Compound, Symmetry, Case, Method, Remark, Result
gaseous V(OiPr), -, name: isopropoxovanadium, binary-encounter-Bethe (BEB) theory on Hartree-Fock orbitals with an ωB97M-V threshold, not checked against measurements; Hartree-Fock's electronic state may differ from DFT's, ionization rate constant Kiz for Maxwellian electrons at Te = 2 eV 1.2e-15 m³/s; ionization rate constant Kiz for Maxwellian electrons at Te = 3 eV 5.6e-15 m³/s; ionization rate constant Kiz for Maxwellian electrons at Te = 5 eV 2.5e-14 m³/s; ionization rate constant Kiz for Maxwellian electrons at Te = 10 eV 1e-13 m³/s
bare (111)-oriented iridium surface, -, "Cr atom (in C4CrO4; bonded to 4 C, and to 3 Ir of the surface) of reacted Cr(CO)6 (split into C4CrO4 (on Ir) and 2 × CO (on Ir)), at a coverage of 0.98/nm²", r²SCAN on r²SCAN+rVV10 geometries, other products may be lower, "ground-state QTAIM charge of Cr 1.15 e; final-state Bader charge of Cr, including the core-hole charge 0.88 e; adsorbate Bader electron gain in the core-hole state (overstates charge transfer) 1.01"
monoclinic HfO2, -, "Mo_{Hf} center, charge -3, spin 1/2, about C1 symmetry, nucleus: O with 2 Hf at 1.99 to 2.08 Å and 1 Mo at 2.21 Å, 2.21 Å from the atom with the most spin", r²SCAN on HSE06 geometries, this charge is never the stable one; in a test radical the isotropic part was over 25% off the all-electron value, ¹⁷O Fermi contact term 0.15 MHz; anisotropic ¹⁷O hyperfine coupling constant b (A∥ = a + 2b) -1.16 MHz
"hydrogenated amorphous silicon, with 10% H (modelled as H12Si108)", -, "reaction Si-H + HF → Si-F + H2 of one molecule with one Si-H bond, at one 1.5 Å bond picked for a low product, with the attacked Si bonded to 1 H and 3 Si, and the leaving H to 1 Si", r²SCAN+rVV10, "barely checked against measurements; a learned potential made the glass; probably about 0.2 eV too low, to judge by coupled cluster on molecules", reaction barrier measured from the molecule's most stable state beside the bond 1.44 eV
gas-phase dissociation IrCp(OH2) → IrCp + H2O, -, -, r²SCAN-D4//ωB97X-D3(BJ), not checked against measurements; a ground state's spin is unsure, bond dissociation energy (BDE) at 0 K 0.93 eV
"threefold-coordinated Ge atom with one dangling bond and three Ge neighbours, near the interface between GeO2 and Ge(001)", -, "0.9 Å into the Ge from interface 1, total charge 0, reaction: Ge-H + HF → Ge-F + H2", r2SCAN meta-GGA, one path at one site in one model; not checked against measurements, "initial-state energy relative to the isolated neutral passivated site and gas-phase HF -0.25 eV; transition-state energy relative to the isolated neutral passivated site and gas-phase HF 1.46 eV; energy of the final state with respect to the neutral passivated site alone and a free HF molecule 0.04 eV; ΔE of reaction, isolated reactants to isolated products -0.05 eV"
otherwise H-passivated Si(111) surface, -, "reaction SiH3CH3(g) → SiH2CH3* + H* (dissociative adsorption) at two neighbouring top atoms (bare Si and bare Si), surface supercell of 1.15 nm²", r²SCAN+rVV10, this method missed its lab check on barriers, "ΔE‡ (from the adsorbed state) 0.14 eV; ETS relative to separated reactants -0.12 eV; Ea,rev 2.39 eV; overall energy barrier (largest rise from any state to a later one) 0.14 eV"
amorphous InGaO_x (In/Ga = 1/2), -, "In atom (with a share of the trapped electrons; neighbours O at 2.14, 2.24, 2.37, 2.41 and 2.47 Å; nearest metal In at 2.72 Å; 2.52 Å from the defect) at an O vacancy holding one H (charge -1; as H on metal; the missing O was bonded to 2 In and 2 Ga; nearest metals Ga at 1.9 Å, Ga at 2.4 Å, In at 2.5 Å, In at 2.6 Å and In at 2.7 Å)", LAK ΔSCF on r²SCAN geometries, "not checked against measurements; a learned potential made the glass; metals trap two of the electrons, and in HSE06 such forms are almost never as stable as charge +1; without the cell's charged background, about 0.2 eV higher per unit of positive charge", indium 3d core-level binding energy minus its mean value in the film without defects 0.08 eV
Ag_6 on monolayer h-BN, -, "putative global minimum, unreacted with the surface", r²SCAN+rVV10, this method missed its lab check; the program warned about an electronic state, "single-atom removal energy, referenced to an isolated adatom on the surface 2.34 eV"
originally adsorbate-free amorphous InGaZnO4 following an uptake of 12.0 HF per nm², -, "removal of one surface atom as ZnF2(g), cell area 1.16 nm²", HSE06//r²SCAN+rVV10, "not checked against measurements; a rebuilt layer, which a real surface needn't reach; an upper bound; one patch of a glass that a learned potential made", "E_rem, lowest value among the sites found, any ligands sourced from the surface 2.63 eV"
gas-phase dissociative electron attachment e⁻ + Hdmpd → dmpd + H⁻, -, "parent molecule: 2,4-dimethyl-1,3-pentadiene, dmpd: 2,4-dimethylpentadienyl radical", CCSD(T)//ωB97X-D3(BJ), not checked against measurements, thermochemical threshold at 0 K 2.87 eV
the gas-phase reaction Al(CH3)3 + SiH3OH → Al(OSiH3)(CH3)2 + CH4, -, "second reactant: a molecular model of a lone silanol, in its smallest model; surface modeled: silica", PW6B95-D3(BJ)//ωB97X-D3(BJ), not checked against measurements, ΔH_rxn at 298 K -174.2 kJ mol⁻¹
TiAl3, I4/mmm, "(110) surface, D022 structure, 16.2 Å slab, relaxed in the 1×1 cell, cut between atomic planes 1.35 Å apart, with Al outermost on one side and Ti and Al on the other, on the side cut with Ti and Al outermost, for the Ti atom 1.32 Å below the outermost atom", r2SCAN meta-GGA, may depend on the slab's thickness; r2SCAN probably overstates the clean faces' magnetism, outward displacement from the ideal bulk position -1.56 Å; in-plane displacement from the bulk position 1.80 Å; Bader effective charge Q 0.92 e; nearest Ti–Al separation 2.729 Å
S at the Σ3 (112)[1-10] symmetric tilt grain boundary in fcc Cu, -, "substituting for Cu 2.5 Å from the boundary plane, one solute atom per 0.63 nm²", r2SCAN meta-GGA, this method missed its lab check, impurity segregation energy with respect to the substitutional position in bulk Cu (negative = attractive) -0.29 eV
O-vacancy defect near the interface of an amorphous SiO2 film on amorphous InGaZnO4, -, "3.1 Å into the amorphous InGaZnO4 from interface 2, total charge 0, reaction: the O vacancy + H2 → 2 H on its cations", r²SCAN+rVV10, one path at one site in one model; an end point may not be fully relaxed; the path dips below its end; not checked against measurements, energy of the final state with respect to the neutral site plus free H2 0.17 eV
AlIr, Pm-3m, "P_{i} center, most stable position, P coordination: 2 Al + 4 Ir", r2SCAN meta-GGA, "the real crystal is probably full of vacancies, unlike this ideal one", lowest of the three local vibrational mode energies of P (host atoms fixed) 45 meV; ħω_2 of P in the frozen host (ω1 ≤ ω2 ≤ ω3) 62 meV; highest P vibrational frequency ħω in the rigid-lattice approximation 64 meV
gaseous RhOCl, -, name: chlorooxorhodium, ωB97M-V//ωB97X-D3(BJ), -, change in electronic energy from triplet to quintet 0.51 eV
non-crystalline SiO2 with 4.1 surface OH per nm², -, "reaction O-H* + Si(nPr)Cl3 → O-SiCl3* + C3H8 (first ligand exchange), surface supercell of 1.45 nm²", transition-state theory on rev-vdW-DF2//r²SCAN+rVV10, r2SCAN+rVV10 missed its lab check on barriers; one patch of a glass that a learned potential made, "log10(rate/s⁻¹) per free site from the gas at 1 Torr, 100 °C -18.2; log10(rate/s⁻¹) per free site from the gas at 1 Torr, 200 °C -14.5; log10(rate/s⁻¹) per free site from the gas at 1 Torr, 300 °C -12.1; log10(rate/s⁻¹) per free site from the gas at 1 Torr, 400 °C -10.4; log10 k (s⁻¹) for barrier crossing from the adsorbed state, 100 °C -14.2; log10 k (s⁻¹) for barrier crossing from the adsorbed state, 200 °C -8.7"
interstitial C atom at the TiN(111)/Al3Sc(111) coincidence interface with Ti termination on the TiN side, -, "one solute atom per 0.87 nm², with TiN strained -3.4% and -3.4% to fit a 1:4 surface-cell match at 0° rotation", RPBE, "the same calculation in r2SCAN missed its lab check; an idealized interface, with no sites tried inside the TiN; the conductor would break within itself first", "Rice-Wang change in work of separation per solute atom, solute on the TiN fracture surface (negative if embrittling) -0.33 eV"
single gas-phase pair of neutral Sc and Ga atoms, -, "lowest state identified, spin-unrestricted SCF", scalar-relativistic r²SCAN, -, net number of unpaired spins at a separation of 1.2 Å 0.00; net number of unpaired spins at a separation of 1.3 Å 0.00; net number of unpaired spins at a separation of 1.4 Å 0.00; net number of unpaired spins at a separation of 1.5 Å 0.00; net number of unpaired spins at a separation of 1.6 Å 0.00; net number of unpaired spins at a separation of 1.8 Å 2
O vacancy close to the interface between SiO2 and 4H-SiC(1-100), -, "a-SiO2 side, 3.2 Å from interface 2, site with 2 Si nearest neighbors", TASK, one site in one model; not converged with the cell's size; the same calculation in HSE06 missed its lab check, "effective electron correlation energy, U_eff, of the defect in charge state +1 -1.17 eV"
reaction Mo((CH3)3CN)2(N(CH3)2)* → Mo((CH3)3CN)(N(CH3)2)* + (CH3)3CN* on Mo(110), -, -, harmonic transition-state theory on rev-vdW-DF2, this method missed its lab check on barriers; the saddle has no imaginary mode on a rigid slab, "log10(k1/s⁻¹), forward step, T = 200 °C 8.3; log10(k1/s⁻¹), forward step, T = 300 °C 9.0; log10(k1/s⁻¹), forward step, T = 400 °C 9.6; base-10 logarithm of the per-site reverse rate constant in s⁻¹ at 300 °C and unit coverages -0.8"
gas-phase dissociative ionization e⁻ + VO(OMe) → V(OMe) + O⁺ + 2 e⁻, -, -, CCSD(T)//ωB97X-D3(BJ), not checked against measurements; a large triples correction, thermochemical threshold at 0 K 20.22 eV
C2H5 adsorbed on Si-terminated MnP-type RhSi(011) (axes b < a < c), -, -, rev-vdW-DF2, -, net charge of the adsorbed species by Bader analysis -0.63 e; ΔΦ_ads at an area of 1.58 nm² per adsorbate -0.09 eV; wavenumber of the stiffest harmonic adsorbate mode 2994 1/cm
the gas-phase dissociative electron attachment e⁻ + PbOCl → PbCl⁻ + O, -, -, r²SCAN-D4//ωB97X-D3(BJ), not checked against measurements, thermochemical threshold at 0 K 1.53 eV
bulk YF3, Pnma, etch reaction YF3(s) + HCOOH(g) → YF2(HCOO)(g) + HF(g), rev-vdW-DF2//r²SCAN+rVV10, only r2SCAN+rVV10 has a lab check's verdict, energy change of the overall reaction per etched atom 3.77 eV
the gas-phase reaction Zr(NCO)4 → Zr(NCO)3 + NCO, -, -, a collision-limit estimate on CCSD(T)//PBE0-D3(BJ), not checked against measurements, common logarithm of an upper bound on the high-pressure-limit rate constant in s⁻¹ at 200 °C -35.5; common logarithm of an upper bound on the high-pressure-limit rate constant in s⁻¹ at 300 °C -25.9; common logarithm of an upper bound on the high-pressure-limit rate constant in s⁻¹ at 400 °C -19.2
the gas-phase dissociative electron attachment e⁻ + GeClI → GeI⁻ + Cl, -, -, B2GP-PLYP-D3(BJ)//ωB97X-D3(BJ), not checked against measurements, thermochemical threshold at 0 K 2.48 eV
atomic Cu adsorbed on Al-terminated θ-CuAl2(001) precovered with 2.7 Al per nm², -, A = 1.46 nm², r²SCAN+rVV10//rev-vdW-DF2, the same calculation in rev-vdW-DF2 missed its lab check on clean surfaces; the surface itself rearranges, change in adsorption energy relative to the clean surface (positive = weaker binding) -0.63 eV
monoclinic Ga2O3, -, "P_{O} center, charge +2, spin 1/2, on the O site with 3 Ga at a mean 1.91 Å, about C1 symmetry, nucleus: O with 3 Ga at 1.85 to 1.95 Å, 2.76 Å from the atom with the most spin", HSE06 hybrid DFT, this charge is never the stable one, ¹⁷O Fermi contact term -18.6 MHz; anisotropic ¹⁷O hyperfine coupling constant b (A∥ = a + 2b) -6.63 MHz; e²qQ/h for ¹⁷O 4.81 MHz; quadrupole asymmetry parameter 0.70; Voronoi atomic spin population ρ 0.043 electrons; net s-electron spin within the atom's projector augmented-wave sphere 0.002 electrons
monoclinic Al7BN8, Cm, "Zn atom occupying a B lattice site, ordered alloy", HSE06 hybrid DFT, a further charge may be stable; not checked against measurements, highest thermodynamically stable charge state 0.00 e; lowest stable charge state -1 e
perovskite SrTiO3 with 6 Ba for Sr in 8 formula units, -, "one quasi-random cell, stress-free, space group Cm, pseudocubic axes a ≤ b ≤ c", r²SCAN+rVV10, not checked against measurements; omits the quantum motion that keeps real SrTiO3 non-polar; includes local shifts around the defects, average polar displacement of Ti along a 0.086 Å; average b-axis polar displacement of titanium atoms 0.095 Å; average Ti polar off-centering along c 0.095 Å